## KLaO2 in P63/mmc
GGA-PBEsol results
incompressibility: 70 GPa